First-principles data

transition-state theory on r2SCAN+rVV10 predicts that the reaction Hf(NEtMe)4 → Hf(NEtMe)3* + NEtMe* (Hf(NEtMe)4 = tetrakis(ethylmethylamido)hafnium) at a full inhibitor layer of bis(dimethylamino)dimethylsilane (bound by SiMe2(NMe2)2 → SiC6H17N2* + ½ H2; 1.9 per nm²) on Ru (0001), bare (surface cell area 1.57 nm², p = 10 Pa) (remark: not checked against measurements; an unconfirmed saddle; the inhibitors move aside, over an unknown barrier; with estimated vibrations) has a log10 of the prefactor of the reaction from the adsorbed state in s⁻¹ at 250 °C of 9.7 and a base-10 logarithm of the unimolecular rate constant from the adsorbed state in s⁻¹ at 250 °C of -19.5.

DFT-HSE06 gives an Ag<sub>i</sub> center in quartz (SiO<sub>2</sub>) [P3<sub>2</sub>21] (net magnetization 0 μB (q = +1), 1 μB (q = 0)) (remark: one charge is never the lowest (negative U); one vibration describes it poorly; from an extrapolated curve; such barriers missed their lab check, and real ones can be far lower) a classical thermal barrier for electron capture from the 1D configuration-coordinate model, starting charge state +1 of 0.07 eV and a ΔE<sub>b</sub> for e⁻ capture (Marcus), initial charge state +1 of 0.00 eV.

r2SCAN + SOC + Boltzmann transport with a constant mean free path gives C1 Cd1 Ti2 [P6<sub>3</sub>/mmc] (r²SCAN geometry) (remark: not checked against measurements) a Δρ<sub>⊥</sub>/ρ<sub>0</sub> (orbital, averaged over three axes, Bλ = 100 T·nm) of 2.8 %, a Δρ<sub>⊥</sub>/ρ<sub>0</sub> (orbital, averaged over three axes, Bλ = 1000 T·nm) of 75 %, a relative resistivity change from orbital motion in a longitudinal magnetic field, averaged over three axes at Bℓ = 100 T nm of 0.54 % and a relative resistivity change from orbital motion in a longitudinal magnetic field, averaged over three axes at Bℓ = 1000 T nm of 9.1 %.

r2SCAN+rVV10 gives Ba-substituted polar orthorhombic ZrO<sub>2</sub> with Ba on 3.12% of cation sites and 1.56% of the O sites vacant to compensate it (one Zr<sub>31</sub>BaO<sub>63</sub> quasi-random supercell as a single-domain (111) film, equibiaxial strain of -1%, Voigt axes set with 1 on the long axis and 3 on the polarization vector counted from the fluorite structure) a frozen-ion piezoelectric constant e33 of 0.61 C m⁻², an internal-strain part of the piezoelectric stress constant e33 of -2.54 C m⁻² and a clamped-ion elastic stiffness C33 of 416 GPa.

PBEsol on r2SCAN geometries predicts that Ni migration by the vacancy mechanism in MoN [Pnma] (on Mo's site, paired with a vacancy of Mo, axes b < c < a) (remark: not checked against measurements; the perfect host can distort, which makes this less sure) has an E<sub>b</sub>(solute–vacancy), with E<sub>b</sub> > 0 for attraction of 0.37 eV.

HISS + transition-state theory with r2SCAN prefactors predicts that hydrogen interstitial (H_i) in a-In-Ga-Zn-O with In:Ga:Zn = 1:3:6 (sample #4, 154 atoms) (remark: a learned potential made the glass; the activation energy is too high, to judge by measurements) has a lg(D / cm² s⁻¹) at 100 °C for q = +1 of -17.3, a lg(D / cm² s⁻¹) at 200 °C for q = +1 of -13.8, a lg(D / cm² s⁻¹) at 300 °C for q = +1 of -11.6 and a lg(D / cm² s⁻¹) at 400 °C for q = +1 of -10.1.

transition-state theory on r2SCAN+rVV10 predicts that one H2O molecule in amorphous SiOCN with 11% H (modelled as Si40O40N18C10H14) (at one cell's bottleneck, in a ring of 9 Si, 2 C, 2 N and 5 O atoms, centred 2.24 Å from the nearest atom of the undisturbed glass, closest contact O to H 2.26 Å) (remark: not checked against measurements; the glass is a bond-switching model; may hold only below about 10^1 Pa; for the intact gas, which may also react with the glass; uncertain by an order of magnitude or more; a real film may be far more permeable) has a decadic logarithm of the gas permeability coefficient in mol·m⁻¹·s⁻¹·Pa⁻¹ for that cell at infinite dilution and 25 °C of -16.8.

DD-PBE0 on HSE06 geometries predicts that interstitial N in diamond cubic Si [Fd-3m] (charge 0, spin 1/2, about Cs symmetry, nucleus: Si with 1 N at 1.77 Å and 3 Si at 2.33 to 2.46 Å, 3.01 Å from the atom with the most spin) (remark: the isotropic part lacks core polarization) has an isotropic part of the ²⁹Si hyperfine tensor of -57.4 MHz and an anisotropic part b of the silicon-29 hyperfine interaction (where A∥ = a + 2b) of -1.41 MHz.

HSE06 ΔSCF on r2SCAN geometries gives an O atom (neighbours Ga at 1.86 Å (which has 4 O), Zn at 2.09 Å (3 O), In at 2.12 Å (6 O), Zn at 2.13 Å (4 O); 3.5 Å from the defect) at an O vacancy (charge 0; the missing O was bonded to 3 In and 1 Zn; nearest metals In at 1.8 Å, Zn at 1.8 Å, In at 2.2 Å, In at 2.9 Å and Zn at 3.7 Å) in In-Ga-Zn oxide (amorphous, 1:1:2 metal atomic ratio) (remark: not checked against measurements; a learned potential made the glass) an O 1s binding energy relative to the average for oxygen in the defect-free film of 0.08 eV.

DFT-HSE06 gives a single F-for-O substitution in amorphous-phase InGaZnO<sub>4</sub> (O site with Ga–O = 1.91 Å and In–O = 2.14, 2.26, 2.33 Å before defect formation) (remark: a learned potential made the glass; not checked against measurements; one site in one model) an E<sub>c</sub> − ε(-1/+1) of -1.13 eV.

r2SCAN+rVV10//rev-vdW-DF2 gives CH<sub>4</sub>* on Si-terminated NiSi<sub>2</sub>(111) (remark: the same calculation in rev-vdW-DF2 missed its lab check) an E<sub>ad</sub> (negative = bound) of -0.12 eV.

rev-vdW-DF2 predicts that the reaction Al(CH3)2F* → Al(CH3)2* + F* on Al/Ni-terminated NiAl(110) has an aluminum-fluorine distance in the activated complex (bond being broken) of 3.08 angstrom, a rigid-slab imaginary frequency at the first-order saddle point, given as a positive number of 43 cm⁻¹, a q<sub>Bader</sub>(ads) at the TS of -0.36 e and a zero-point vibrational energy correction to the forward reaction barrier of -0.03 eV.

optB88-vdW//rev-vdW-DF2 gives the reaction Al(EtCp)Cl* → AlCl* + (EtCp)* on Al/Co-terminated CoAl(110) (remark: this method puts whole depositions too far uphill) a reaction energy relative to isolated adsorbed species, without coadsorbate interactions of 0.06 eV.

r2SCAN+rVV10 gives a gain peak (mostly the O-H stretch of weakly hydrogen-bonded OH bonded to two Al; the higher in wavenumber of 2 such) in the infrared difference spectrum (after less before, reacting groups only, field normal to the surface, 20 cm-1 line width) of the step O-H* + MoOCl4 → O-MoOCl3* + HCl on α-Al<sub>2</sub>O<sub>3</sub>(0001) (hydroxylated, bridging OH: 15.3 nm⁻²) (lateral cell size 1.4 nm²) (remark: such values missed their lab check in r2SCAN+rVV10; the product may have lower forms) a harmonic wavenumber of 3717 cm⁻¹.

PBEsol with a finer k-mesh on r2SCAN+rVV10 geometries predicts that a shorted capacitor of polar (Pca21) Hf0.5Zr0.5O2 (001) between Ni(110) electrodes (8 cation planes thick, ordered alloy, fcc Ni strained to fit the film, abrupt single-domain model, polarization counted from cubic fluorite) (remark: the same calculation in r2SCAN+rVV10 missed its lab check; includes any change in the interface's bonding) has a Δφ<sub>Bn</sub> on switching P from pointing toward the electrode to pointing away from it of -0.52 eV.

ωB97M-V//ωB97X-D3(BJ) gives cleavage of the MoO(NH<sub>2</sub>)–O bond in gas-phase MoO<sub>2</sub>(NH<sub>2</sub>) (remark: not checked against measurements) a ΔE<sub>diss</sub>(0 K) of 6.43 eV.